Relaxed structures from a DFT study of these cases:
- N on O's site with added F near the interface of amorphous HfO2 on amorphous In2O3
- N on O's site near the interface of amorphous HfO2 on amorphous In2O3

They can include metastable forms and reference structures, such as a clean host or a free molecule. Learned potentials proposed many of the starting structures, and made any amorphous part.

A periodic cell (FHf40In52NO157, charge +2, net moment 2 μB), relaxed in HSE06:
251
Lattice="11 0 0 0 11 0 0 0 26.2338" pbc="T T T"
O 10.891 9.488 0.022
Hf 5.533 5.526 0.324
O 9.525 7.173 0.315
Hf 7.727 8.114 0.251
O 5.791 9.461 0.286
O 10.977 4.539 0.433
O 1.059 0.846 0.549
O 3.835 6.469 0.523
In 9.828 0.216 0.629
O 7.738 0.84 0.732
In 1.765 5.685 0.668
O 2.716 3.676 0.977
O 2.757 9.727 1.091
In 5.728 0.355 1.387
In 0.774 2.871 1.375
In 4.226 8.314 1.383
O 3.794 1.3 1.59
O 6.486 7.14 1.607
O 8.657 9.342 1.693
O 9.919 1.951 1.885
In 10.741 8.354 1.913
In 7.961 2.843 2.02
O 5.567 4.631 2.091
O 1.532 7.294 2.091
In 2.128 0.176 2.442
O 6.124 2.042 2.61
In 4.206 3.097 2.683
O 1.049 4.81 2.884
O 8.277 4.685 3.051
O 0.228 10.195 3.089
O 5.643 10.24 3.248
O 1.378 1.981 3.268
In 6.558 5.936 3.402
O 4.216 7.606 3.371
In 7.476 9.252 3.351
In 10.176 5.334 3.571
O 10.09 7.432 3.726
In 2.369 6.497 3.805
In 10.316 1.451 3.913
O 8.281 2.001 4.072
O 3.504 4.555 4.162
O 7.223 7.58 4.422
In 6.353 1.005 4.539
O 2.695 10.603 4.499
O 4.368 2.068 4.632
In 1.597 3.638 4.632
O 10.459 3.447 4.735
In 4.234 9.105 4.84
O 7.887 10.467 4.958
In 0.829 9.634 5.051
O 2.256 8.08 5.318
In 8.317 3.623 5.427
O 6.409 5.068 5.375
O 1.314 5.605 5.585
In 9.005 7.531 5.576
O 10.723 0.493 5.691
O 9.257 5.501 5.657
In 4.795 3.792 5.792
In 3.228 0.935 6.1
O 5.121 10.768 6.141
O 6.714 2.464 6.163
O 1.839 2.584 6.415
O 10.383 8.915 6.455
O 4.673 7.995 6.626
In 9.011 10.571 6.645
In 10.787 4.95 6.983
In 6.063 6.41 7.048
In 2.614 6.752 7.002
O 7.647 7.9 7.103
O 4.21 5.284 7.246
O 4.239 2.414 7.432
O 9.692 3.13 7.44
In 0.354 1.601 7.517
O 1.924 10.931 7.567
In 6.04 1.421 7.787
In 5.78 9.404 7.81
O 7.446 10.821 8.067
O 1.569 5.027 8.168
O 10.093 6.437 8.309
O 10.157 0.098 8.384
In 2.973 3.623 8.527
In 0.333 9.264 8.539
O 7.29 5.204 8.58
O 1.643 7.694 8.574
O 4.769 0.017 8.942
In 8.304 7.194 9.012
O 6.11 7.758 9.074
In 8.691 3.53 9.302
O 1.54 2.167 9.363
In 2.706 0.33 9.522
O 6.646 2.473 9.51
In 0.659 6.053 9.729
O 9.532 8.873 9.745
In 8.697 10.843 10.001
O 10.41 4.359 10.059
In 6.008 4.603 10.109
O 4.054 4.118 10.212
O 1.3 10.056 10.359
O 3.839 8.264 10.462
O 9.292 1.833 10.617
In 5.64 0.947 10.729
O 6.735 10.138 10.855
N 3.111 7.453 11.029
In 0.375 2.87 11.085
In 5.981 8.131 11.116
O 7.896 7.207 11.187
O 3.672 0.984 11.28
O 7.701 4.314 11.339
O 1.637 4.845 11.533
O 0.272 7.16 11.452
O 5.548 6.061 11.65
In 9.52 8.256 11.891
In 1.56 8.761 11.874
In 3.623 5.244 12.024
O 8.954 10.282 12.152
In 8.295 2.649 12.393
O 6.642 1.369 12.471
O 1.105 1.754 12.746
In 7.555 5.815 12.826
In 3.16 2.065 12.942
O 10.211 3.68 12.861
In 0.149 5.519 12.962
O 5.71 8.812 13.142
In 7.024 10.439 13.143
O 4.446 3.625 13.154
O 0.133 9.028 13.36
F 3.009 9.018 13.438
O 9.385 6.762 13.462
In 10.106 10.784 13.791
O 9.239 1.631 13.995
O 3.867 6.074 14.088
O 7.252 3.686 14.219
O 1.508 4.077 14.277
Hf 0.183 2.655 14.535
O 3.67 0.938 14.577
O 6.422 6.23 14.559
O 0.742 6.476 14.739
O 8.823 9.31 14.726
Hf 5.354 4.322 14.849
Hf 4.745 7.972 14.771
In 2.273 10.447 14.979
O 6.939 0.345 15.114
O 0.516 0.534 15.11
Hf 10.454 7.969 15.23
Hf 2.39 5.52 15.513
Hf 7.975 2.249 15.596
O 9.716 3.592 15.67
O 1.267 8.805 15.707
O 3.595 3.888 15.928
O 6.326 8.45 15.857
O 4.021 9.695 15.875
Hf 4.989 0.611 16.18
O 5.92 2.591 16.201
O 9.206 6.47 16.268
O 3.412 7.188 16.314
O 9.176 0.809 16.534
Hf 7.204 6.814 16.544
Hf 8.095 10.058 16.536
O 0.958 2.411 16.562
O 5.771 5.312 16.726
O 10.069 9.313 16.935
Hf 9.417 4.673 17.309
Hf 0.132 0.772 17.411
O 1.738 5.049 17.367
Hf 2.28 8.441 17.427
O 8.052 3.182 17.483
O 6.274 10.701 17.476
O 3.692 1.125 17.578
Hf 2.59 3.123 17.641
O 7.857 8.334 17.798
O 1.593 10.398 17.785
Hf 6.276 3.95 18.043
O 0.652 7.446 18.09
O 7.686 5.571 18.282
O 4.433 3.386 18.549
O 10.637 4.405 18.784
O 8.498 10.361 18.802
O 1.532 1.652 18.925
Hf 9.948 8.589 18.878
O 10.114 1.531 19.028
Hf 6.585 9.651 19.148
O 3.214 9.051 19.16
Hf 2.964 0.135 19.37
Hf 1.214 5.795 19.376
O 5.851 7.817 19.375
O 3.116 6.348 19.5
O 2.167 3.88 19.617
O 9.031 7.194 19.939
O 4.997 10.693 19.923
Hf 0.272 2.894 20.14
O 6.137 4.442 20.092
Hf 7.146 6.378 20.272
O 10.525 9.903 20.256
Hf 8.97 0.569 20.434
Hf 4.125 3.603 20.532
Hf 4.028 7.673 20.518
O 7.234 1.768 20.605
O 0.47 7.427 20.596
O 3.685 1.653 20.786
O 7.228 10.199 21.053
O 0.311 4.878 21.158
O 1.956 10.704 21.192
O 9.631 2.424 21.338
O 8.456 5.092 21.288
O 5.466 6.659 21.512
Hf 5.673 0.732 21.57
Hf 0.864 9.065 21.757
Hf 7.46 3.461 21.851
O 3.236 4.69 21.942
Hf 9.915 6.498 21.859
O 1.133 2.436 21.976
O 7.808 7.53 22.04
O 2.771 8.042 22.039
O 5.399 2.804 22.147
O 9.342 0.079 22.376
O 10.018 8.481 22.647
O 4.277 10.891 22.729
Hf 2.517 1.041 22.802
Hf 8.064 9.522 22.903
Hf 1.354 4.412 22.996
O 0.703 6.433 23.14
O 6.457 4.779 23.161
Hf 10.261 1.734 23.285
Hf 6.456 6.799 23.411
O 6.798 0.296 23.495
O 8.246 2.749 23.513
Hf 4.441 4.383 23.617
O 6.161 8.828 23.631
O 0.855 0.544 23.798
O 3.026 2.799 23.793
O 1.144 8.986 23.849
O 9.297 6.221 23.932
O 10.806 3.598 23.993
O 4.557 6.422 23.996
Hf 2.599 7.273 24.033
O 2.528 5.189 24.455
Hf 5.025 10.277 24.555
Hf 10.468 7.839 24.718
O 8.577 8.968 24.809
O 3.168 0.445 24.858
O 3.495 8.914 24.919
O 9.384 1.067 25.007
Hf 7.462 1.732 25.103
In 9.448 4.654 25.299
O 6.899 6.541 25.413
O 5.005 3.885 25.505
Hf 1.771 10.139 25.529
O 5.511 1.109 25.574
O 1.239 7.25 25.602
In 3.583 2.252 25.871
O 7.907 3.528 26.174

A periodic cell (FHf40In52NO157, charge +1, net moment 1 μB), relaxed in HSE06:
251
Lattice="11 0 0 0 11 0 0 0 26.2338" pbc="T T T"
O 10.906 9.498 0.013
Hf 7.73 8.136 0.236
Hf 5.479 5.571 0.283
O 9.533 7.201 0.326
O 5.816 9.487 0.257
O 10.977 4.549 0.384
O 1.067 0.862 0.528
O 3.794 6.519 0.545
In 9.843 0.226 0.618
O 7.75 0.838 0.712
In 1.735 5.717 0.715
O 2.711 3.697 0.967
O 2.781 9.735 1.083
In 0.765 2.889 1.336
In 5.737 0.383 1.356
In 4.276 8.35 1.415
O 3.796 1.319 1.565
O 6.434 7.223 1.622
O 8.643 9.356 1.692
O 9.907 1.98 1.857
In 10.699 8.383 1.922
In 7.953 2.883 1.992
O 5.551 4.678 2.056
O 1.484 7.339 2.121
In 2.122 0.197 2.41
O 6.118 2.075 2.577
In 4.196 3.135 2.642
O 1.005 4.848 2.841
O 8.261 4.745 2.976
O 0.199 10.236 3.056
O 1.361 2.01 3.233
O 5.627 10.254 3.201
In 7.446 9.241 3.338
In 6.541 5.956 3.393
O 4.183 7.638 3.403
In 10.138 5.386 3.569
In 2.341 6.549 3.82
O 10.025 7.483 3.751
In 10.299 1.502 3.88
O 8.259 2.046 4.059
O 3.481 4.585 4.126
O 2.665 10.624 4.45
In 6.326 1.023 4.506
O 7.174 7.598 4.455
O 4.348 2.09 4.589
In 1.572 3.683 4.581
O 10.434 3.496 4.71
In 4.195 9.136 4.862
O 7.843 10.486 4.933
In 0.785 9.68 5.023
O 2.205 8.135 5.346
O 6.385 5.066 5.366
In 8.29 3.622 5.462
O 1.278 5.651 5.543
O 10.68 0.525 5.646
O 9.203 5.524 5.641
In 8.939 7.551 5.629
In 4.756 3.8 5.764
In 3.182 0.974 6.04
O 5.072 10.78 6.114
O 6.667 2.453 6.152
O 1.794 2.617 6.342
O 10.321 8.96 6.436
O 4.625 7.993 6.629
In 8.957 10.642 6.619
In 10.752 4.964 6.946
In 2.585 6.787 7.011
In 5.997 6.392 7.068
O 4.157 5.284 7.193
O 7.546 7.896 7.178
O 4.179 2.43 7.424
O 9.607 3.157 7.378
In 0.326 1.636 7.471
O 1.894 10.986 7.473
In 5.969 1.413 7.772
In 5.726 9.391 7.841
O 1.534 5.059 8.106
O 7.389 10.829 8.051
O 10.082 6.516 8.223
O 10.105 0.149 8.327
In 2.966 3.686 8.543
In 0.271 9.252 8.459
O 7.242 5.251 8.593
O 1.684 7.731 8.639
O 4.73 10.986 8.932
In 8.284 7.183 9.038
O 5.862 7.768 9.157
O 1.481 2.245 9.281
In 8.627 3.505 9.281
In 2.675 0.428 9.432
O 6.592 2.507 9.476
In 0.616 6.054 9.682
O 9.494 8.893 9.683
O 10.361 4.37 9.947
In 8.685 10.857 9.977
O 3.994 4.437 10.144
O 1.226 10.146 10.15
In 5.985 4.637 10.164
O 9.254 1.854 10.586
In 5.66 0.944 10.721
O 6.714 10.123 10.847
O 3.7 1.391 11.001
In 0.363 2.957 11.052
O 7.892 7.238 11.165
In 5.919 8.114 11.177
O 7.707 4.312 11.326
O 0.231 7.184 11.349
O 1.604 4.876 11.477
In 1.578 8.821 11.609
O 5.598 6.064 11.739
In 9.532 8.283 11.869
In 3.596 5.348 12.094
O 9.006 10.318 12.096
N 3.102 7.595 12.323
In 8.308 2.652 12.405
O 6.671 1.337 12.46
F 2.5 10.507 12.619
O 1.1 1.866 12.688
O 10.207 3.739 12.842
In 7.601 5.821 12.822
In 3.177 2.015 12.881
In 0.202 5.568 12.954
O 4.442 3.621 13.095
O 5.826 8.778 13.179
In 7.107 10.419 13.158
O 0.173 8.994 13.27
O 9.428 6.777 13.441
O 3.259 8.171 13.498
In 10.226 10.794 13.721
O 9.29 1.615 13.971
O 7.275 3.626 14.207
O 1.54 4.112 14.266
O 4.069 5.864 14.295
Hf 0.231 2.665 14.496
O 3.751 0.988 14.567
O 6.543 6.215 14.594
O 8.875 9.36 14.652
In 2.385 10.345 14.684
Hf 5.361 4.242 14.837
O 0.805 6.476 14.765
Hf 4.879 7.806 14.819
O 0.637 0.545 15.047
O 6.972 0.329 15.118
Hf 10.506 7.982 15.152
Hf 8.019 2.205 15.594
Hf 2.446 5.483 15.555
O 1.299 8.87 15.648
O 9.75 3.564 15.653
O 4.079 9.655 15.754
O 3.616 3.801 15.949
O 6.492 8.448 15.877
Hf 5.004 0.56 16.146
O 5.97 2.545 16.231
O 9.268 6.428 16.261
O 3.445 7.179 16.349
O 9.232 0.756 16.506
O 0.988 2.426 16.548
Hf 8.12 9.996 16.504
Hf 7.293 6.767 16.568
O 5.824 5.275 16.721
O 10.07 9.203 16.881
Hf 9.476 4.632 17.297
Hf 0.183 0.771 17.352
O 1.811 5.018 17.402
Hf 2.285 8.475 17.368
O 8.109 3.144 17.481
O 6.302 10.65 17.466
O 3.716 1.054 17.581
Hf 2.639 3.07 17.645
O 7.915 8.284 17.862
O 1.544 10.362 17.865
Hf 6.32 3.905 18.027
O 0.721 7.43 18.092
O 7.746 5.523 18.292
O 4.482 3.334 18.553
O 10.695 4.384 18.781
O 8.543 10.342 18.774
O 1.576 1.633 18.914
Hf 9.979 8.558 18.853
O 10.165 1.502 19.002
O 3.247 9.001 19.129
Hf 6.627 9.622 19.131
Hf 2.987 0.095 19.359
Hf 1.279 5.775 19.377
O 5.886 7.786 19.385
O 2.208 3.843 19.632
O 3.194 6.258 19.584
O 9.102 7.143 19.938
O 5.019 10.643 19.927
Hf 0.314 2.869 20.12
O 6.175 4.426 20.09
Hf 7.188 6.358 20.26
O 10.53 9.861 20.268
Hf 9.015 0.54 20.404
Hf 4.157 3.592 20.523
Hf 4.069 7.655 20.523
O 7.264 1.746 20.586
O 0.533 7.402 20.608
O 3.722 1.63 20.78
O 7.266 10.183 21.035
O 0.351 4.862 21.157
O 1.983 10.678 21.191
O 9.666 2.4 21.313
O 8.485 5.075 21.303
Hf 5.699 0.711 21.544
O 5.509 6.638 21.536
Hf 7.485 3.438 21.829
Hf 9.955 6.479 21.849
Hf 0.891 9.043 21.753
O 1.161 2.412 21.97
O 3.269 4.665 21.952
O 7.843 7.525 22.018
O 5.431 2.785 22.14
O 2.814 8.015 22.058
O 9.369 0.064 22.362
O 10.048 8.463 22.65
O 4.306 10.876 22.718
Hf 2.548 1.022 22.789
Hf 8.092 9.508 22.882
Hf 1.385 4.397 22.989
O 6.496 4.75 23.176
O 0.706 6.408 23.162
Hf 10.293 1.712 23.26
Hf 6.522 6.77 23.411
O 6.825 0.274 23.479
O 8.281 2.729 23.49
Hf 4.475 4.369 23.611
O 6.193 8.801 23.629
O 0.883 0.519 23.784
O 3.049 2.783 23.792
O 1.169 8.961 23.849
O 9.277 6.222 23.928
O 10.829 3.578 23.972
Hf 2.633 7.256 24.046
O 4.624 6.395 24.064
O 2.564 5.182 24.435
Hf 5.052 10.264 24.539
Hf 10.484 7.829 24.719
O 3.189 0.43 24.848
O 8.595 8.967 24.8
O 3.522 8.905 24.911
O 9.412 1.052 24.987
Hf 7.486 1.711 25.075
In 9.448 4.622 25.248
O 6.925 6.536 25.441
O 5.526 1.117 25.541
O 4.998 3.891 25.519
Hf 1.794 10.122 25.515
O 1.255 7.25 25.606
In 3.582 2.252 25.854
O 7.924 3.502 26.137

A periodic cell (FHf40In52NO157, charge +1, net moment 1 μB), relaxed in HSE06:
251
Lattice="11 0 0 0 11 0 0 0 26.2338" pbc="T T T"
O 10.887 9.483 0.017
Hf 7.727 8.108 0.245
Hf 5.546 5.517 0.333
O 9.528 7.161 0.3
O 5.793 9.458 0.284
O 10.997 4.53 0.412
O 3.85 6.462 0.52
In 9.834 0.215 0.635
O 1.054 0.842 0.556
In 1.782 5.677 0.635
O 7.743 0.833 0.734
O 2.723 3.668 0.978
O 2.759 9.715 1.09
In 5.732 0.347 1.391
In 0.775 2.875 1.394
In 4.234 8.306 1.39
O 3.795 1.29 1.597
O 6.481 7.137 1.607
O 8.653 9.322 1.695
O 9.913 1.947 1.903
In 10.741 8.329 1.907
In 7.958 2.851 2.025
O 5.579 4.615 2.098
O 1.531 7.261 2.078
In 2.123 0.163 2.445
O 6.131 2.026 2.617
In 4.214 3.083 2.692
O 8.316 4.735 2.912
O 1.046 4.772 2.881
O 0.231 10.164 3.067
O 1.372 1.962 3.274
O 5.634 10.232 3.252
In 6.604 5.905 3.402
O 4.198 7.608 3.375
In 7.463 9.239 3.35
In 10.177 5.305 3.577
O 10.122 7.412 3.738
In 2.362 6.481 3.803
In 10.299 1.465 3.932
O 8.267 2.06 4.103
O 3.512 4.533 4.16
O 7.244 7.561 4.412
O 2.677 10.597 4.51
In 6.349 1.003 4.561
O 4.374 2.047 4.647
In 1.611 3.619 4.636
O 10.477 3.437 4.764
In 4.213 9.094 4.855
O 7.893 10.491 4.928
In 0.808 9.613 5.034
O 2.241 8.069 5.315
O 6.438 5.027 5.38
In 8.327 3.578 5.558
O 9.255 5.47 5.637
O 1.327 5.59 5.575
In 9.024 7.501 5.58
O 10.707 0.474 5.684
In 4.806 3.769 5.805
In 3.218 0.909 6.127
O 6.699 2.414 6.224
O 5.084 10.729 6.168
O 1.828 2.552 6.415
O 10.379 8.909 6.45
O 4.648 7.968 6.634
In 8.985 10.538 6.644
In 10.798 4.928 6.969
In 2.628 6.75 7.008
In 6.062 6.394 7.072
O 7.656 7.873 7.082
O 4.216 5.264 7.223
O 4.222 2.391 7.446
O 9.655 3.115 7.421
In 0.348 1.575 7.52
O 1.904 10.91 7.614
In 6.005 1.398 7.865
In 5.718 9.379 7.862
O 1.583 5.019 8.145
O 7.405 10.785 8.053
O 10.103 6.437 8.254
O 10.12 0.105 8.366
In 2.97 3.607 8.548
In 0.345 9.277 8.546
O 7.3 5.151 8.571
O 1.66 7.699 8.586
In 8.314 7.176 8.994
O 6.111 7.696 9.041
O 4.73 10.995 9.01
In 8.681 3.502 9.316
O 1.525 2.158 9.365
In 2.672 0.311 9.602
O 6.626 2.412 9.589
In 0.659 6.05 9.693
O 9.53 8.868 9.688
O 10.418 4.347 9.978
In 8.655 10.831 9.968
In 6.035 4.563 10.137
O 4.064 4.178 10.179
O 1.228 10.068 10.418
O 9.308 1.817 10.625
In 5.601 0.861 10.847
O 3.919 8.293 10.759
O 6.764 10.094 10.843
In 0.36 2.897 11.068
O 7.924 7.212 11.149
In 5.968 8.093 11.121
O 3.617 1.085 11.336
O 7.773 4.286 11.317
N 3.144 7.387 11.327
O 0.206 7.097 11.407
O 1.62 4.744 11.531
O 5.67 5.99 11.694
In 9.538 8.273 11.84
In 1.623 8.655 11.838
In 3.635 5.34 11.963
O 9.034 10.306 12.08
In 8.278 2.621 12.405
O 6.698 1.266 12.522
O 0.961 1.617 12.729
In 7.591 5.821 12.796
O 10.217 3.681 12.865
In 0.143 5.522 12.921
In 3.059 2.171 13.015
O 4.421 3.676 13.129
O 5.796 8.803 13.194
In 7.198 10.359 13.242
In 10.488 0.035 13.319
O 0.166 9.068 13.291
O 9.398 6.81 13.45
F 3.067 9.067 13.557
O 9.249 1.598 13.996
O 3.932 6.074 14.149
O 7.234 3.666 14.184
O 1.576 3.967 14.245
O 3.626 0.998 14.608
Hf 0.133 2.678 14.594
O 6.516 6.217 14.562
O 0.743 6.461 14.689
O 8.766 9.328 14.692
Hf 5.349 4.374 14.814
Hf 4.704 8.031 14.761
In 2.257 10.481 15.042
O 0.49 0.553 15.109
Hf 10.421 8.039 15.138
O 6.928 0.387 15.15
Hf 2.39 5.529 15.496
Hf 7.956 2.265 15.585
O 9.697 3.65 15.653
O 1.238 8.799 15.685
O 3.596 3.906 15.934
O 6.246 8.454 15.908
O 3.999 9.738 15.938
Hf 4.985 0.642 16.182
O 5.915 2.626 16.212
O 9.231 6.524 16.265
O 3.362 7.202 16.315
Hf 7.198 6.843 16.5
Hf 8.119 10.11 16.5
O 9.153 0.876 16.574
O 0.911 2.433 16.592
O 5.751 5.357 16.711
O 10.082 9.395 16.91
Hf 9.413 4.728 17.305
Hf 0.098 0.765 17.403
O 1.719 5.064 17.351
Hf 2.246 8.454 17.413
O 8.048 3.236 17.461
O 6.277 10.735 17.479
O 3.698 1.163 17.597
Hf 2.581 3.138 17.634
O 1.612 10.429 17.735
O 7.88 8.375 17.772
Hf 6.259 3.985 18.009
O 0.63 7.468 18.116
O 7.677 5.611 18.261
O 4.419 3.43 18.543
O 10.621 4.426 18.79
Hf 9.909 8.611 18.83
O 8.5 10.383 18.808
O 1.522 1.652 18.933
O 10.109 1.538 19.04
Hf 6.59 9.665 19.121
O 3.174 9.055 19.162
Hf 2.957 0.146 19.354
Hf 1.207 5.807 19.378
O 5.855 7.828 19.358
O 3.117 6.341 19.512
O 2.155 3.888 19.611
O 9.037 7.203 19.927
O 4.986 10.68 19.922
Hf 0.267 2.901 20.134
O 6.144 4.449 20.08
O 10.531 9.89 20.23
Hf 7.147 6.388 20.253
Hf 8.965 0.577 20.436
Hf 4.124 3.617 20.523
Hf 4.029 7.687 20.5
O 7.231 1.77 20.606
O 0.491 7.403 20.631
O 3.694 1.662 20.77
O 7.221 10.204 21.049
O 0.308 4.877 21.167
O 1.953 10.717 21.192
O 9.625 2.435 21.342
O 8.452 5.101 21.281
O 5.47 6.668 21.498
Hf 5.664 0.733 21.554
Hf 0.862 9.069 21.738
Hf 7.458 3.467 21.841
O 3.228 4.687 21.946
Hf 9.916 6.502 21.852
O 1.128 2.438 21.976
O 7.808 7.538 22.032
O 2.781 8.05 22.033
O 5.396 2.812 22.139
O 9.349 0.076 22.373
O 10.02 8.485 22.641
O 4.276 10.904 22.732
Hf 2.509 1.042 22.802
Hf 8.06 9.523 22.895
Hf 1.349 4.413 22.999
O 6.456 4.78 23.159
O 0.696 6.431 23.158
Hf 10.257 1.739 23.285
Hf 6.454 6.8 23.398
O 6.797 0.292 23.499
O 8.236 2.74 23.505
Hf 4.441 4.382 23.615
O 6.158 8.827 23.629
O 0.853 0.553 23.805
O 3.024 2.798 23.796
O 1.146 8.993 23.836
O 9.29 6.223 23.925
O 10.795 3.603 23.99
O 4.552 6.424 23.974
Hf 2.603 7.279 24.018
O 2.526 5.192 24.463
Hf 5.027 10.28 24.552
Hf 10.472 7.839 24.706
O 8.575 8.963 24.803
O 3.165 0.441 24.864
O 3.498 8.914 24.911
O 9.386 1.069 25.01
Hf 7.464 1.729 25.102
In 9.445 4.667 25.307
O 6.894 6.539 25.407
O 5.005 3.886 25.503
Hf 1.772 10.127 25.529
O 5.512 1.108 25.579
O 1.25 7.272 25.599
In 3.584 2.246 25.873
O 7.905 3.525 26.165

A periodic cell (FHf40In52NO157), relaxed in HSE06:
251
Lattice="11 0 0 0 11 0 0 0 26.2338" pbc="T T T"
O 10.905 9.497 0.015
Hf 7.728 8.134 0.232
Hf 5.478 5.573 0.29
O 9.53 7.2 0.322
O 5.816 9.487 0.254
O 10.982 4.542 0.368
O 1.063 0.863 0.534
O 3.793 6.522 0.545
In 9.847 0.229 0.618
O 7.752 0.833 0.708
In 1.734 5.714 0.704
O 2.708 3.695 0.972
O 2.778 9.73 1.088
In 5.738 0.384 1.356
In 0.758 2.896 1.355
In 4.282 8.351 1.422
O 3.791 1.316 1.569
O 6.427 7.222 1.621
O 8.64 9.35 1.693
O 9.898 1.978 1.864
In 10.69 8.377 1.928
In 7.948 2.892 1.998
O 5.542 4.681 2.064
O 1.471 7.322 2.12
In 2.115 0.192 2.417
O 6.113 2.077 2.574
In 4.188 3.133 2.648
O 0.986 4.829 2.839
O 8.265 4.769 2.935
O 0.196 10.225 3.058
O 1.352 2.003 3.242
O 5.631 10.254 3.195
In 7.45 9.242 3.344
In 6.546 5.951 3.402
O 4.174 7.641 3.406
In 10.13 5.384 3.588
In 2.333 6.541 3.82
O 10.013 7.483 3.76
In 10.281 1.501 3.89
O 8.242 2.064 4.066
O 3.465 4.582 4.128
In 6.317 1.021 4.514
O 7.169 7.599 4.457
O 2.657 10.62 4.456
O 4.342 2.09 4.591
In 1.554 3.68 4.594
O 10.418 3.488 4.713
In 4.185 9.129 4.878
O 7.85 10.497 4.929
In 0.775 9.678 5.035
O 2.195 8.127 5.338
O 6.385 5.056 5.375
In 8.284 3.607 5.509
O 1.247 5.649 5.538
O 10.665 0.519 5.649
O 9.192 5.518 5.645
In 8.924 7.544 5.652
In 4.751 3.796 5.769
In 3.176 0.967 6.053
O 5.063 10.773 6.109
O 6.655 2.435 6.17
O 1.782 2.603 6.342
O 10.312 8.954 6.442
O 4.609 7.989 6.644
In 8.945 10.63 6.633
In 10.726 4.978 6.98
In 2.573 6.775 7.003
In 5.978 6.382 7.109
O 4.138 5.28 7.178
O 7.526 7.895 7.185
O 4.168 2.432 7.426
O 9.586 3.159 7.384
In 0.32 1.627 7.482
O 1.884 10.981 7.478
In 5.949 1.404 7.795
In 5.713 9.374 7.875
O 1.522 5.049 8.102
O 7.373 10.822 8.056
O 10.092 0.15 8.333
O 10.03 6.511 8.259
In 0.257 9.245 8.486
In 2.953 3.676 8.562
O 7.22 5.23 8.599
O 1.662 7.713 8.611
O 4.707 10.974 8.932
In 8.211 7.201 9.089
O 5.869 7.744 9.177
O 1.474 2.23 9.287
In 8.625 3.517 9.306
In 2.655 0.402 9.462
O 6.573 2.489 9.499
In 0.613 6.059 9.686
O 9.478 8.899 9.67
O 10.388 4.358 9.927
In 8.657 10.857 9.986
O 3.978 4.489 10.124
In 5.98 4.586 10.189
O 1.244 10.086 10.167
O 9.251 1.857 10.585
In 5.647 0.921 10.751
O 6.68 10.108 10.86
O 3.696 1.425 10.99
In 0.359 2.956 11.06
O 7.853 7.315 11.188
In 5.651 8.108 11.234
O 7.754 4.318 11.308
O 0.279 7.197 11.355
O 1.609 4.886 11.492
In 1.714 8.747 11.63
O 5.652 5.979 11.754
In 9.561 8.292 11.841
In 3.594 5.458 12.075
N 3.501 7.785 12.054
O 9.045 10.331 12.074
In 8.309 2.663 12.42
O 6.694 1.326 12.468
F 2.418 10.586 12.562
O 1.095 1.879 12.692
O 10.207 3.737 12.845
In 7.59 5.897 12.779
In 3.174 2.041 12.885
In 0.201 5.563 12.963
O 4.425 3.649 13.086
In 7.158 10.399 13.144
O 5.995 8.716 13.251
O 0.216 8.985 13.26
O 9.448 6.791 13.429
O 3.387 8.304 13.435
In 10.288 10.805 13.676
O 9.301 1.602 13.975
O 7.263 3.587 14.214
O 1.53 4.11 14.279
O 4.054 5.89 14.269
O 3.784 0.944 14.526
Hf 0.23 2.659 14.504
O 6.553 6.185 14.593
O 8.908 9.387 14.638
In 2.42 10.281 14.604
Hf 5.366 4.255 14.809
O 0.814 6.482 14.763
Hf 4.861 7.84 14.774
O 0.674 0.539 15.041
O 6.977 0.325 15.124
Hf 10.515 7.994 15.132
Hf 2.451 5.492 15.549
Hf 8.014 2.19 15.594
O 1.301 8.879 15.645
O 9.747 3.563 15.653
O 4.045 9.646 15.821
O 3.62 3.804 15.939
O 6.492 8.452 15.898
Hf 5.003 0.555 16.139
O 5.963 2.539 16.242
O 9.262 6.431 16.257
O 3.444 7.16 16.361
O 9.241 0.751 16.513
Hf 7.275 6.766 16.55
Hf 8.125 9.989 16.49
O 0.985 2.427 16.552
O 5.812 5.273 16.719
O 10.074 9.2 16.878
Hf 0.189 0.762 17.337
Hf 9.47 4.637 17.287
Hf 2.315 8.493 17.344
O 1.813 5.016 17.4
O 8.108 3.145 17.479
O 6.306 10.656 17.467
O 3.713 1.058 17.575
Hf 2.64 3.074 17.634
O 7.926 8.281 17.872
O 1.536 10.36 17.891
Hf 6.313 3.9 18.011
O 0.742 7.441 18.093
O 7.737 5.522 18.287
O 4.477 3.334 18.555
O 10.691 4.389 18.777
Hf 9.986 8.555 18.84
O 8.547 10.345 18.774
O 1.582 1.639 18.914
O 10.174 1.496 19.001
O 3.256 9 19.133
Hf 6.633 9.623 19.122
Hf 2.987 0.099 19.351
Hf 1.283 5.78 19.362
O 5.888 7.788 19.388
O 2.206 3.846 19.631
O 3.203 6.243 19.598
O 9.118 7.129 19.933
O 5.023 10.652 19.921
Hf 0.316 2.871 20.109
O 6.176 4.422 20.088
Hf 7.194 6.355 20.241
O 10.526 9.854 20.272
Hf 9.021 0.538 20.399
Hf 4.153 3.6 20.519
Hf 4.073 7.653 20.519
O 7.267 1.744 20.589
O 0.542 7.402 20.612
O 3.723 1.635 20.782
O 7.264 10.184 21.035
O 0.349 4.866 21.157
O 1.983 10.681 21.192
O 9.669 2.401 21.308
O 8.479 5.078 21.308
Hf 5.696 0.713 21.535
O 5.515 6.629 21.532
Hf 0.891 9.045 21.748
Hf 7.481 3.439 21.826
Hf 9.959 6.479 21.841
O 1.162 2.415 21.969
O 3.267 4.663 21.959
O 7.845 7.532 22.01
O 5.43 2.788 22.141
O 2.82 8.018 22.06
O 9.37 0.065 22.362
O 10.05 8.463 22.651
O 4.308 10.881 22.719
Hf 2.547 1.024 22.786
Hf 8.092 9.508 22.876
Hf 1.383 4.4 22.985
O 6.496 4.744 23.187
O 0.705 6.41 23.165
Hf 10.294 1.715 23.253
Hf 6.525 6.767 23.4
O 6.827 0.27 23.485
O 8.28 2.725 23.485
Hf 4.475 4.368 23.614
O 6.192 8.798 23.628
O 0.884 0.523 23.784
O 3.05 2.782 23.797
O 1.17 8.965 23.848
O 9.273 6.223 23.925
O 10.823 3.582 23.965
Hf 2.635 7.258 24.043
O 4.622 6.396 24.056
O 2.56 5.184 24.439
Hf 5.054 10.265 24.537
Hf 10.484 7.829 24.716
O 8.594 8.967 24.798
O 3.188 0.427 24.852
O 3.523 8.905 24.91
O 9.416 1.057 24.987
Hf 7.488 1.708 25.073
In 9.444 4.622 25.244
O 6.92 6.538 25.439
O 5.525 1.12 25.542
O 4.992 3.895 25.526
Hf 1.794 10.119 25.517
O 1.257 7.256 25.605
In 3.576 2.251 25.858
O 7.922 3.5 26.134
